Relaxed structures from a DFT study of interstitial H at the P core of the perfect 60° dislocation in InP (F-43m)

They can include metastable forms and reference structures, such as a clean host or a free molecule. Learned potentials proposed many of the starting structures, and made any amorphous part.

The defect in the dipole's cell (HIn288P288, charge +2, net moment 1 μB), relaxed in r2SCAN:
577
Lattice="19.6787 -20.5315 -0.9592 23.5939 20.5315 0.4259 0 0 16.707" pbc="T T T"
P 25.76 -0.474 -0.329
P 16.73 -3.882 0.05
P 23.936 -3.849 -0.049
In 19.075 -2.978 -0.049
In 26.349 -2.991 -0.044
P 21.716 -7.258 0.123
P 29.093 -7.188 0.148
In 24.122 -6.41 0.098
P 31.578 -3.569 0.098
P 21.518 -17.536 0.196
In 23.967 -16.652 0.193
P 24.138 -14.089 0.218
In 26.579 -13.251 0.235
P 19.383 -10.688 0.249
P 26.645 -10.669 0.197
In 21.781 -9.819 0.196
In 29.077 -9.797 0.231
In 16.918 -6.429 0.199
In 31.52 -6.222 0.199
In 12.058 -3.171 0.203
In 16.812 -16.697 0.255
P 16.958 -14.145 0.32
In 19.347 -13.246 0.25
In 14.639 -9.897 0.382
P 14.578 -7.369 0.389
In 34.207 -2.894 0.406
P 12.249 -10.728 0.517
In 9.832 -6.605 0.61
P 42.151 -0.473 0.568
In 37.476 0.429 0.605
P 7.419 -7.327 0.736
P 9.791 -4.094 0.748
P 35.004 -0.419 0.687
P 38.005 2.948 0.757
In 5.364 -2.933 0.904
In 33.45 4.055 0.931
In 35.86 7.286 0.875
P 33.443 6.561 0.989
P 6.129 -0.448 1.093
In 1.324 0.463 1.087
P 31.093 3.174 1.062
In 31.021 10.681 1.087
In 8.658 0.414 1.163
P 9.236 2.924 1.195
In 28.664 7.348 1.166
P 28.624 9.875 1.193
P 11.776 6.298 1.291
P 26.315 6.42 1.3
In 14.203 7.232 1.343
P 14.213 9.838 1.269
P 21.489 9.812 1.34
In 16.652 10.679 1.331
In 23.887 10.689 1.299
P 23.954 13.246 1.333
P 16.729 13.259 1.327
In 26.345 14.148 1.28
In 11.799 3.687 1.36
In 26.452 3.876 1.358
P 19.12 6.393 1.394
In 21.527 7.252 1.373
In 19.176 14.092 1.361
P 19.405 16.653 1.425
P 26.554 16.701 1.373
In 21.862 17.54 1.423
P 16.866 2.968 1.481
P 24.11 2.957 1.477
In 19.281 3.833 1.492
P 14.9 -0.525 1.595
P 29.318 -0.423 1.724
In 17.273 0.425 1.667
In 24.537 0.427 1.729
P 22.171 -0.464 1.752
In 22.676 -2.991 2.017
In 31.424 0.852 2.023
P 20.292 -3.853 2.056
P 27.681 -3.805 2.08
In 15.491 -3.022 2.099
In 30.123 -2.896 2.125
P 25.377 -7.245 2.198
In 20.498 -6.406 2.207
In 27.799 -6.381 2.219
P 17.942 -17.582 2.334
In 20.355 -16.662 2.289
P 20.526 -14.104 2.333
In 22.939 -13.231 2.306
P 22.994 -10.667 2.286
P 30.279 -10.712 2.336
In 18.197 -9.829 2.342
In 25.415 -9.818 2.279
P 18.118 -7.278 2.288
P 32.733 -7.158 2.312
In 15.814 -13.265 2.42
In 13.354 -6.483 2.446
P 13.184 -3.946 2.367
P 15.826 -10.729 2.454
In 35.206 -6.388 2.454
P 35.395 -3.811 2.501
In 11.05 -9.916 2.614
In 37.913 -2.997 2.558
P 11.011 -7.4 2.68
P 38.573 -0.492 2.685
In 41.024 0.421 2.661
In 6.286 -6.451 2.846
In 34.052 0.675 2.817
In 8.781 -3.175 2.896
In 36.952 3.91 2.858
P 37.017 6.437 2.949
P 6.385 -3.91 2.969
P 34.56 3.157 2.998
In 32.261 7.367 3.092
P 2.481 -0.433 3.158
In 4.951 0.461 3.171
P 5.486 2.993 3.233
In 29.919 4.042 3.162
P 29.871 6.551 3.24
P 32.221 9.883 3.159
P 9.584 -0.741 3.268
In 7.984 3.81 3.278
P 8.106 6.388 3.288
In 27.447 10.719 3.294
In 13.008 10.754 3.343
P 15.459 6.384 3.447
In 10.563 7.21 3.367
In 25.118 7.276 3.392
P 17.866 9.815 3.424
P 25.07 9.826 3.38
In 20.288 10.667 3.43
P 20.366 13.231 3.446
P 27.484 13.26 3.353
In 22.782 14.108 3.429
P 13.151 2.866 3.453
P 27.648 3.007 3.452
In 15.575 3.807 3.54
P 22.738 6.393 3.464
In 17.886 7.244 3.474
P 23.014 16.665 3.501
In 25.43 17.587 3.468
In 13.603 0.306 3.603
P 20.52 2.966 3.599
In 22.903 3.84 3.553
P 18.54 -0.455 3.791
In 20.922 0.426 3.8
In 28.079 0.497 3.775
P 25.761 -0.473 3.852
P 23.938 -3.848 4.13
In 19.052 -2.977 4.114
In 26.351 -2.99 4.134
P 16.7 -3.876 4.208
P 21.717 -7.257 4.302
P 29.093 -7.188 4.326
In 24.123 -6.409 4.275
P 31.578 -3.569 4.274
P 21.521 -17.538 4.368
In 16.812 -16.698 4.431
In 23.971 -16.656 4.361
P 24.139 -14.092 4.392
In 26.581 -13.256 4.412
In 19.347 -13.245 4.425
P 19.385 -10.688 4.426
P 26.646 -10.672 4.375
In 21.782 -9.818 4.372
In 29.078 -9.798 4.411
In 16.91 -6.424 4.369
In 31.52 -6.223 4.377
P 16.96 -14.146 4.497
In 14.627 -9.872 4.534
P 14.556 -7.336 4.513
In 12.082 -3.141 4.526
P 11.453 -0.681 4.451
In 34.206 -2.895 4.581
P 12.244 -10.716 4.688
P 42.158 -0.475 4.738
In 9.82 -6.638 4.793
In 37.476 0.429 4.779
P 7.407 -7.341 4.918
P 9.816 -4.142 4.945
P 35.005 -0.42 4.862
P 38.006 2.948 4.933
In 35.859 7.295 5.048
In 5.348 -2.944 5.071
In 33.451 4.059 5.107
In 1.335 0.461 5.248
P 31.094 3.177 5.238
P 33.443 6.566 5.164
P 6.046 -0.455 5.283
In 8.545 0.41 5.281
In 28.661 7.343 5.342
In 31.015 10.67 5.264
P 9.216 2.902 5.374
P 14.21 9.832 5.446
P 28.618 9.869 5.37
In 11.79 3.63 5.498
In 26.449 3.872 5.534
P 11.776 6.264 5.464
P 26.312 6.417 5.477
In 14.193 7.224 5.516
In 21.527 7.251 5.55
P 21.488 9.811 5.517
In 16.65 10.676 5.507
In 23.886 10.687 5.475
P 23.952 13.244 5.509
P 16.728 13.257 5.504
In 19.176 14.091 5.537
In 26.343 14.143 5.454
P 26.542 16.696 5.545
P 19.12 6.393 5.571
P 19.406 16.652 5.601
In 21.864 17.54 5.597
P 16.864 2.962 5.656
P 24.107 2.955 5.654
In 19.277 3.833 5.669
P 14.947 -0.537 5.77
P 22.153 -0.464 5.927
P 29.322 -0.423 5.9
In 17.303 0.418 5.85
In 24.523 0.424 5.904
P 20.278 -3.85 6.222
In 22.665 -2.99 6.189
In 31.427 0.854 6.197
P 27.683 -3.804 6.257
In 15.526 -3.017 6.299
In 30.125 -2.895 6.302
P 25.378 -7.245 6.374
In 20.491 -6.404 6.38
In 27.8 -6.38 6.396
P 17.944 -17.585 6.507
In 20.355 -16.663 6.46
P 20.527 -14.106 6.507
In 22.939 -13.231 6.479
P 22.995 -10.668 6.461
P 30.279 -10.725 6.512
In 18.193 -9.829 6.515
In 25.415 -9.817 6.453
P 18.11 -7.277 6.458
P 32.731 -7.163 6.488
In 15.811 -13.254 6.589
P 15.815 -10.714 6.612
In 13.377 -6.56 6.626
In 35.204 -6.391 6.63
P 13.255 -4.036 6.579
P 35.393 -3.813 6.677
In 37.91 -2.998 6.732
In 11.047 -9.93 6.797
In 41.022 0.42 6.829
P 11.013 -7.416 6.865
P 38.571 -0.494 6.858
In 6.274 -6.465 7.024
In 34.054 0.675 6.991
In 36.953 3.913 7.033
P 6.355 -3.923 7.144
In 8.752 -3.222 7.054
P 37.016 6.44 7.121
P 34.561 3.157 7.173
P 2.45 -0.433 7.343
In 29.918 4.039 7.339
In 32.259 7.361 7.269
P 32.217 9.875 7.337
P 9.43 -0.744 7.446
In 4.903 0.475 7.353
P 5.475 2.996 7.412
P 29.868 6.548 7.417
In 7.978 3.798 7.455
P 8.104 6.377 7.467
In 10.563 7.191 7.535
In 13.005 10.748 7.52
In 27.442 10.713 7.471
P 27.473 13.252 7.531
P 13.143 2.891 7.64
P 27.646 3.005 7.628
P 15.457 6.388 7.623
P 22.735 6.39 7.641
In 25.114 7.273 7.569
P 17.865 9.814 7.601
P 25.065 9.822 7.557
In 20.287 10.666 7.606
P 20.365 13.229 7.623
In 22.781 14.107 7.606
In 25.429 17.583 7.647
In 15.586 3.818 7.717
In 22.9 3.837 7.731
In 17.887 7.243 7.651
P 23.012 16.664 7.679
In 13.737 0.398 7.772
P 20.516 2.964 7.776
In 28.078 0.495 7.949
P 18.534 -0.457 7.991
P 25.758 -0.474 8.024
In 20.918 0.425 7.987
P 11.499 -0.838 8.191
P 23.934 -3.849 8.3
In 19.069 -2.976 8.297
In 26.347 -2.991 8.308
In 24.121 -6.41 8.449
P 16.723 -3.884 8.398
P 21.514 -17.536 8.545
In 23.961 -16.647 8.538
P 26.644 -10.669 8.55
In 21.781 -9.82 8.546
P 21.715 -7.259 8.473
P 29.093 -7.19 8.501
P 31.579 -3.57 8.451
In 16.813 -16.699 8.602
P 24.136 -14.086 8.568
In 26.577 -13.251 8.585
In 19.347 -13.248 8.6
P 19.383 -10.69 8.598
In 29.078 -9.801 8.584
In 16.915 -6.434 8.551
In 31.52 -6.224 8.553
P 16.959 -14.146 8.663
In 14.635 -9.895 8.717
P 14.569 -7.364 8.707
In 12.071 -3.321 8.693
In 34.207 -2.895 8.759
P 12.247 -10.727 8.867
P 42.135 -0.475 8.916
In 9.812 -6.657 8.975
P 35.007 -0.419 9.038
In 37.48 0.428 8.955
P 7.399 -7.351 9.095
P 9.766 -4.155 9.132
P 38.006 2.949 9.107
In 35.86 7.286 9.226
In 5.35 -2.951 9.257
In 33.451 4.054 9.283
P 33.442 6.56 9.341
In 1.3 0.468 9.425
P 31.093 3.172 9.414
In 31.011 10.66 9.442
P 6.008 -0.446 9.463
H 11.281 -0.392 9.523
In 8.483 0.392 9.542
In 28.659 7.339 9.519
P 28.614 9.864 9.547
P 9.203 2.881 9.557
P 11.771 6.257 9.646
P 14.207 9.826 9.624
In 26.34 14.141 9.633
In 11.784 3.628 9.707
In 26.449 3.871 9.711
P 19.115 6.385 9.748
P 26.31 6.415 9.653
In 14.192 7.217 9.698
In 21.522 7.247 9.727
P 21.485 9.807 9.694
In 16.647 10.672 9.684
In 23.883 10.684 9.652
P 23.948 13.242 9.687
P 16.725 13.253 9.681
In 19.172 14.088 9.713
P 26.541 16.694 9.726
P 16.855 2.954 9.836
P 24.107 2.954 9.831
In 19.272 3.824 9.848
P 19.398 16.65 9.776
In 21.853 17.538 9.771
P 14.866 -0.534 9.998
In 17.258 0.407 10.038
P 22.164 -0.467 10.101
P 29.319 -0.425 10.075
In 24.531 0.424 10.08
P 20.291 -3.854 10.402
P 27.68 -3.806 10.432
In 22.675 -2.992 10.367
In 31.426 0.849 10.373
In 15.522 -3.02 10.464
In 30.123 -2.897 10.477
In 20.353 -16.664 10.642
P 22.992 -10.667 10.638
In 25.412 -9.818 10.63
P 18.119 -7.283 10.636
P 25.375 -7.245 10.55
In 20.498 -6.407 10.557
In 27.798 -6.382 10.571
P 17.94 -17.581 10.686
P 20.525 -14.106 10.685
In 22.937 -13.231 10.659
P 30.278 -10.722 10.687
In 18.198 -9.835 10.692
P 32.731 -7.163 10.665
In 15.816 -13.273 10.764
P 15.826 -10.738 10.787
In 13.377 -6.576 10.811
In 35.205 -6.39 10.807
P 13.259 -4.046 10.776
P 35.394 -3.813 10.854
In 37.911 -2.998 10.912
In 11.049 -9.939 10.974
P 11.011 -7.426 11.044
P 38.571 -0.492 11.039
In 41.022 0.422 11.017
In 6.281 -6.459 11.203
In 34.054 0.673 11.168
In 36.953 3.908 11.21
P 6.381 -3.916 11.323
In 8.777 -3.178 11.271
P 37.016 6.434 11.3
P 34.56 3.155 11.35
In 32.259 7.356 11.446
P 2.416 -0.431 11.512
In 4.851 0.49 11.526
In 29.918 4.036 11.515
P 32.217 9.869 11.513
P 5.466 3.002 11.585
In 7.971 3.813 11.63
P 8.099 6.388 11.639
P 29.868 6.544 11.593
In 27.443 10.715 11.648
P 9.572 -0.745 11.664
In 10.56 7.197 11.714
In 25.115 7.274 11.746
P 25.066 9.824 11.734
In 13.005 10.749 11.696
P 27.478 13.256 11.708
P 13.131 2.838 11.83
P 27.646 3.003 11.804
P 15.45 6.37 11.802
P 22.735 6.391 11.817
In 17.879 7.235 11.827
P 17.86 9.807 11.778
In 20.282 10.661 11.783
P 20.359 13.226 11.799
In 22.774 14.104 11.782
In 25.409 17.582 11.817
In 15.565 3.793 11.897
In 22.901 3.838 11.907
P 22.997 16.661 11.853
P 20.518 2.964 11.953
In 13.663 0.31 12.09
In 28.079 0.494 12.126
P 18.543 -0.459 12.153
P 25.76 -0.475 12.202
In 20.924 0.425 12.154
P 23.937 -3.85 12.481
In 19.072 -2.978 12.471
In 26.349 -2.992 12.486
In 24.122 -6.41 12.627
P 16.726 -3.884 12.564
P 31.577 -3.57 12.627
P 21.516 -17.536 12.726
In 23.964 -16.653 12.722
P 24.136 -14.09 12.748
P 26.643 -10.669 12.727
In 21.781 -9.82 12.726
P 21.715 -7.259 12.654
P 29.092 -7.188 12.677
In 16.92 -6.434 12.723
In 31.52 -6.224 12.729
In 16.812 -16.697 12.785
P 16.957 -14.145 12.849
In 26.577 -13.252 12.765
In 19.346 -13.248 12.78
P 19.383 -10.69 12.779
In 29.076 -9.798 12.759
P 11.477 -0.84 12.828
In 14.643 -9.922 12.887
P 14.587 -7.397 12.871
In 12.101 -3.321 12.907
In 34.206 -2.895 12.935
P 12.247 -10.731 13.046
P 42.147 -0.474 13.101
In 37.477 0.428 13.134
In 9.814 -6.669 13.157
P 35.005 -0.42 13.216
P 7.399 -7.358 13.272
P 9.786 -4.174 13.319
P 38.006 2.948 13.286
In 5.322 -2.945 13.41
In 35.859 7.283 13.404
In 33.45 4.053 13.461
P 33.441 6.559 13.519
P 5.963 -0.44 13.607
In 8.421 0.409 13.634
In 1.319 0.464 13.624
P 31.092 3.173 13.591
In 31.01 10.655 13.617
P 9.186 2.889 13.72
In 28.659 7.336 13.695
P 28.612 9.861 13.723
P 11.768 6.26 13.819
P 26.309 6.413 13.83
P 14.208 9.827 13.8
In 23.884 10.685 13.829
In 26.336 14.141 13.806
In 11.765 3.629 13.868
In 26.449 3.87 13.887
P 19.119 6.392 13.924
In 14.189 7.217 13.872
In 21.526 7.25 13.903
P 21.486 9.809 13.87
In 16.647 10.673 13.861
P 23.946 13.242 13.862
P 16.726 13.254 13.858
In 19.173 14.089 13.892
P 26.522 16.695 13.893
P 16.864 2.959 14.011
P 24.107 2.953 14.007
In 19.277 3.833 14.023
P 19.403 16.651 13.956
In 21.86 17.539 13.955
P 14.969 -0.526 14.213
In 17.324 0.419 14.223
P 22.16 -0.466 14.278
P 29.32 -0.425 14.253
In 24.529 0.423 14.256
In 22.671 -2.991 14.545
P 20.286 -3.852 14.582
P 27.682 -3.805 14.61
In 15.546 -3.026 14.645
In 31.425 0.85 14.55
P 25.377 -7.245 14.728
In 20.495 -6.406 14.736
In 27.799 -6.381 14.748
In 30.123 -2.897 14.655
In 20.354 -16.662 14.821
In 22.938 -13.231 14.837
P 22.994 -10.668 14.816
In 25.414 -9.818 14.808
P 18.115 -7.28 14.816
P 32.732 -7.16 14.841
P 17.942 -17.582 14.864
P 20.525 -14.105 14.863
In 15.813 -13.262 14.949
P 30.278 -10.716 14.863
In 18.194 -9.832 14.871
P 13.326 -4.137 14.936
P 15.819 -10.724 14.982
In 13.411 -6.641 14.986
In 35.205 -6.389 14.984
P 35.394 -3.812 15.031
In 37.911 -2.997 15.089
In 11.046 -9.941 15.154
P 11.023 -7.429 15.222
P 38.57 -0.492 15.217
In 41.021 0.422 15.195
In 34.053 0.674 15.346
In 6.266 -6.472 15.375
In 8.696 -3.202 15.402
In 36.953 3.909 15.388
P 6.316 -3.931 15.485
P 11.542 -0.998 15.491
P 34.56 3.156 15.528
P 37.016 6.436 15.478
In 32.258 7.357 15.624
P 9.402 -0.729 15.706
P 2.464 -0.432 15.706
In 4.923 0.473 15.741
In 29.918 4.037 15.693
P 32.215 9.87 15.691
P 5.477 2.998 15.77
In 7.978 3.807 15.805
P 8.102 6.385 15.819
P 29.867 6.546 15.771
In 27.44 10.71 15.825
In 10.559 7.205 15.886
In 25.116 7.273 15.923
P 25.064 9.822 15.911
In 13.006 10.752 15.872
P 27.466 13.249 15.883
P 13.13 2.903 16.008
P 27.646 3.004 15.982
P 15.457 6.384 15.977
P 22.736 6.392 15.994
In 17.886 7.243 16.004
P 17.865 9.814 15.955
In 20.287 10.666 15.96
P 20.365 13.23 15.977
In 22.781 14.108 15.96
P 23.013 16.665 16.034
In 25.43 17.586 16.006
P 20.521 2.966 16.128
In 15.583 3.809 16.072
In 22.904 3.84 16.084
In 13.617 0.391 16.192
P 18.563 -0.457 16.347
In 20.938 0.429 16.341
In 28.079 0.495 16.303
